Calculated properties

Formula	Space group	Case	Method	Remark	Result
4H-SiC	-	F_i-Sc_Si pair, most stable configuration of each charge state	HSE	not checked against measurements	lowest principal value of the elastic dipole (positive if it expands the crystal) (charge +1, Fermi level at the valence band top) 24.1 eV; middle principal value of the elastic dipole (positive if it expands the crystal) (charge +1, Fermi level at the valence band top) 24.9 eV; highest principal value of the elastic dipole (positive if it expands the crystal) (charge +1, Fermi level at the valence band top) 31.4 eV
diamond cubic Si	-	H_i-Au_Si pair, most stable configuration of each charge state	HSE	the spin is unsure	lowest principal value of the elastic dipole (positive if it expands the crystal) (charge 0) 0.7 eV; middle principal value of the elastic dipole (positive if it expands the crystal) (charge 0) 1.9 eV; highest principal value of the elastic dipole (positive if it expands the crystal) (charge 0) 9.6 eV
hexagonal La2O3	P-3m1	O_i-Hf_La pair, most stable configuration of each charge state	DD-r2SCAN	not checked against measurements	lowest principal value of the elastic dipole (positive if it expands the crystal) (charge +1, Fermi level at the valence band top) -4.8 eV; middle principal value of the elastic dipole (positive if it expands the crystal) (charge +1, Fermi level at the valence band top) -2.0 eV; highest principal value of the elastic dipole (positive if it expands the crystal) (charge +1, Fermi level at the valence band top) 8.4 eV
Ge-I	-	v_Ge-v_Ge pair, most stable configuration of each charge state	DD-r2SCAN	the spin is unsure	lowest principal value of the elastic dipole (positive if it expands the crystal) (charge 0) -17.3 eV; middle principal value of the elastic dipole (positive if it expands the crystal) (charge 0) -17.3 eV; highest principal value of the elastic dipole (positive if it expands the crystal) (charge 0) -1.4 eV
alpha-quartz GeO2	P3121	F on O's site next to Y on Ge's site, in its lowest form at each charge	DD-r2SCAN	the supercell may bias an open shell's anisotropy; not checked against measurements	lowest principal value of the elastic dipole (positive if it expands the crystal) (charge +1, Fermi level at the valence band top) -2.9 eV; middle principal value of the elastic dipole (positive if it expands the crystal) (charge +1, Fermi level at the valence band top) 2.9 eV; highest principal value of the elastic dipole (positive if it expands the crystal) (charge +1, Fermi level at the valence band top) 7.8 eV
zinc-blende GaAs	F-43m	S_As-Mg_Ga pair, most stable configuration of each charge state	r²SCAN	-	lowest principal value of the elastic dipole (positive if it expands the crystal) (charge 0) 1.0 eV; middle principal value of the elastic dipole (positive if it expands the crystal) (charge 0) 1.3 eV; highest principal value of the elastic dipole (positive if it expands the crystal) (charge 0) 1.3 eV
beta-Ga2O3	C2/m	v_O-Zn_Ga pair, most stable configuration of each charge state	DD-r2SCAN	not checked against measurements	lowest principal value of the elastic dipole (positive if it expands the crystal) (charge -1, Fermi level at the valence band top) -6.1 eV; middle principal value of the elastic dipole (positive if it expands the crystal) (charge -1, Fermi level at the valence band top) 1.1 eV; highest principal value of the elastic dipole (positive if it expands the crystal) (charge -1, Fermi level at the valence band top) 2.9 eV
alpha-GaN	-	Li_i-Ca_Ga pair, most stable configuration of each charge state	r²SCAN	not checked against measurements	lowest principal value of the elastic dipole (positive if it expands the crystal) (charge +1, Fermi level at the valence band top) 12.5 eV; middle principal value of the elastic dipole (positive if it expands the crystal) (charge +1, Fermi level at the valence band top) 19.6 eV; highest principal value of the elastic dipole (positive if it expands the crystal) (charge +1, Fermi level at the valence band top) 22.1 eV
baddeleyite-type HfO2	-	Cu_i-Ca_Hf pair, most stable configuration of each charge state	HSE	not checked against measurements	lowest principal value of the elastic dipole (positive if it expands the crystal) (charge +1, Fermi level at the valence band top) 9.6 eV; middle principal value of the elastic dipole (positive if it expands the crystal) (charge +1, Fermi level at the valence band top) 14.6 eV; highest principal value of the elastic dipole (positive if it expands the crystal) (charge +1, Fermi level at the valence band top) 20.9 eV
sapphire (Al2O3)	-	Zn_Al-Ge_Al pair, most stable configuration of each charge state	DD-r2SCAN	the pair may not be bound; not checked against measurements	lowest principal value of the elastic dipole (positive if it expands the crystal) (charge -2, Fermi level at the valence band top) 11.8 eV; middle principal value of the elastic dipole (positive if it expands the crystal) (charge -2, Fermi level at the valence band top) 39.3 eV; highest principal value of the elastic dipole (positive if it expands the crystal) (charge -2, Fermi level at the valence band top) 44.6 eV
wurtzite ZnO	-	S_O-Li_Zn pair, most stable configuration of each charge state	DD-r2SCAN	not checked against measurements	lowest principal value of the elastic dipole (positive if it expands the crystal) (charge -1, Fermi level at the valence band top) 6.9 eV; middle principal value of the elastic dipole (positive if it expands the crystal) (charge -1, Fermi level at the valence band top) 7.4 eV; highest principal value of the elastic dipole (positive if it expands the crystal) (charge -1, Fermi level at the valence band top) 8.2 eV
wurtzite AlN	P63mc	Ca on Al's site next to Zr on Al's site, in its lowest form at each charge	DD-r2SCAN	not checked against measurements	lowest principal value of the elastic dipole (positive if it expands the crystal) (charge -1, Fermi level at the valence band top) 13.8 eV; middle principal value of the elastic dipole (positive if it expands the crystal) (charge -1, Fermi level at the valence band top) 39.0 eV; highest principal value of the elastic dipole (positive if it expands the crystal) (charge -1, Fermi level at the valence band top) 41.9 eV
cubic Y2O3	-	N_O-Hf_Y pair, most stable configuration of each charge state	HSE	the supercell may bias an open shell's anisotropy; unreliable, as a carrier is only weakly bound; not checked against measurements	lowest principal value of the elastic dipole (positive if it expands the crystal) (charge -1, Fermi level at the valence band top) -3.6 eV; middle principal value of the elastic dipole (positive if it expands the crystal) (charge -1, Fermi level at the valence band top) -1.5 eV; highest principal value of the elastic dipole (positive if it expands the crystal) (charge -1, Fermi level at the valence band top) -0.6 eV
tetragonal HfSiO4	I41/amd	F_O-B_Si pair, most stable configuration of each charge state	HSE	not checked against measurements	lowest principal value of the elastic dipole (positive if it expands the crystal) (charge 0) -11.0 eV; middle principal value of the elastic dipole (positive if it expands the crystal) (charge 0) -8.0 eV; highest principal value of the elastic dipole (positive if it expands the crystal) (charge 0) 0.7 eV
zinc-blende InP	F-43m	Be on In's site next to Mg on In's site, in its lowest form at each charge	HSE	-	lowest principal value of the elastic dipole (positive if it expands the crystal) (charge 0) -7.9 eV; middle principal value of the elastic dipole (positive if it expands the crystal) (charge 0) -4.4 eV; highest principal value of the elastic dipole (positive if it expands the crystal) (charge 0) -1.3 eV
wurtzite BeO	-	v_Be-Na_Be pair, ground-state configuration along the migration path	HSE	the pair may not be bound; not checked against measurements	lowest principal value of the elastic dipole (positive if it expands the crystal) (charge -3, Fermi level at the valence band top) 14.7 eV; middle principal value of the elastic dipole (positive if it expands the crystal) (charge -3, Fermi level at the valence band top) 34.2 eV; highest principal value of the elastic dipole (positive if it expands the crystal) (charge -3, Fermi level at the valence band top) 34.9 eV
rutile SnO2	P42/mnm	Cd_Sn center, most stable configuration of each charge state	DD-r2SCAN	not checked against measurements	lowest principal value of the elastic dipole (positive if it expands the crystal) (charge -2, Fermi level at the valence band top) 11.6 eV; middle principal value of the elastic dipole (positive if it expands the crystal) (charge -2, Fermi level at the valence band top) 16.8 eV; highest principal value of the elastic dipole (positive if it expands the crystal) (charge -2, Fermi level at the valence band top) 18.2 eV
HfZrO4	Pc	Al on Zr's site next to Y on Hf's site, an ordered alloy, in its lowest form at each charge	r²SCAN	not checked against measurements	lowest principal value of the elastic dipole (positive if it expands the crystal) (charge -2, Fermi level at the valence band top) 1.6 eV; middle principal value of the elastic dipole (positive if it expands the crystal) (charge -2, Fermi level at the valence band top) 3.5 eV; highest principal value of the elastic dipole (positive if it expands the crystal) (charge -2, Fermi level at the valence band top) 16.4 eV
zinc-blende AlAs	-	Mn_Al center, most stable configuration of each charge state	HSE	not checked against measurements	lowest principal value of the elastic dipole (positive if it expands the crystal) (charge +1, Fermi level at the valence band top) -0.5 eV; middle principal value of the elastic dipole (positive if it expands the crystal) (charge +1, Fermi level at the valence band top) -0.5 eV; highest principal value of the elastic dipole (positive if it expands the crystal) (charge +1, Fermi level at the valence band top) 6.4 eV
m-ZrO2	-	Si_Zr-Nb_Zr pair, most stable configuration of each charge state	HSE	the supercell may bias an open shell's anisotropy; not checked against measurements	lowest principal value of the elastic dipole (positive if it expands the crystal) (charge -1, Fermi level at the valence band top) -15.7 eV; middle principal value of the elastic dipole (positive if it expands the crystal) (charge -1, Fermi level at the valence band top) 3.1 eV; highest principal value of the elastic dipole (positive if it expands the crystal) (charge -1, Fermi level at the valence band top) 8.3 eV
orthorhombic Si2N2O	Cmc21	H_i-N_O pair, most stable configuration of each charge state	r²SCAN	the pair may not be bound; not checked against measurements	lowest principal value of the elastic dipole (positive if it expands the crystal) (charge -2, Fermi level at the valence band top) 5.1 eV; middle principal value of the elastic dipole (positive if it expands the crystal) (charge -2, Fermi level at the valence band top) 8.4 eV; highest principal value of the elastic dipole (positive if it expands the crystal) (charge -2, Fermi level at the valence band top) 21.8 eV
zinc-blende ZnSe	F-43m	v_Zn-v_Se pair, most stable configuration of each charge state	r²SCAN	not checked against measurements	lowest principal value of the elastic dipole (positive if it expands the crystal) (charge -2, Fermi level at the valence band top) -18.8 eV; middle principal value of the elastic dipole (positive if it expands the crystal) (charge -2, Fermi level at the valence band top) -18.8 eV; highest principal value of the elastic dipole (positive if it expands the crystal) (charge -2, Fermi level at the valence band top) -11.6 eV
zinc-blende GaP	F-43m	Cd on Ga's site next to a vacancy of Ga, in its lowest form at each charge	DD-r2SCAN	the pair may not be bound; not checked against measurements	lowest principal value of the elastic dipole (positive if it expands the crystal) (charge -3, Fermi level at the valence band top) -8.8 eV; middle principal value of the elastic dipole (positive if it expands the crystal) (charge -3, Fermi level at the valence band top) 1.6 eV; highest principal value of the elastic dipole (positive if it expands the crystal) (charge -3, Fermi level at the valence band top) 1.8 eV
low quartz (SiO2)	-	Mg_Si-B_Si pair, most stable configuration of each charge state	r²SCAN	the supercell may bias an open shell's anisotropy; not checked against measurements	lowest principal value of the elastic dipole (positive if it expands the crystal) (charge -2, Fermi level at the valence band top) -3.2 eV; middle principal value of the elastic dipole (positive if it expands the crystal) (charge -2, Fermi level at the valence band top) 0.4 eV; highest principal value of the elastic dipole (positive if it expands the crystal) (charge -2, Fermi level at the valence band top) 6.1 eV
bixbyite In2O3	-	Zn_In-N_O pair, most stable configuration of each charge state	r²SCAN	the supercell may bias an open shell's anisotropy; not checked against measurements	lowest principal value of the elastic dipole (positive if it expands the crystal) (charge +3, Fermi level at the valence band top) 7.5 eV; middle principal value of the elastic dipole (positive if it expands the crystal) (charge +3, Fermi level at the valence band top) 10.3 eV; highest principal value of the elastic dipole (positive if it expands the crystal) (charge +3, Fermi level at the valence band top) 16.0 eV
rhombohedral LaAlO3	R-3c	N on O's site next to a vacancy of La, in its lowest form at each charge	DD-r2SCAN	rough, as the host's stress is far from linear; the supercell may bias an open shell's anisotropy; not checked against measurements	lowest principal value of the elastic dipole (positive if it expands the crystal) (charge +1, Fermi level at the valence band top) -1.5 eV; middle principal value of the elastic dipole (positive if it expands the crystal) (charge +1, Fermi level at the valence band top) 5.0 eV; highest principal value of the elastic dipole (positive if it expands the crystal) (charge +1, Fermi level at the valence band top) 8.7 eV
c-BAs	-	H_i-Be_B pair, most stable configuration of each charge state	DD-r2SCAN	the pair may not be bound; not checked against measurements	lowest principal value of the elastic dipole (positive if it expands the crystal) (charge -2, Fermi level at the valence band top) 7.8 eV; middle principal value of the elastic dipole (positive if it expands the crystal) (charge -2, Fermi level at the valence band top) 9.1 eV; highest principal value of the elastic dipole (positive if it expands the crystal) (charge -2, Fermi level at the valence band top) 16.1 eV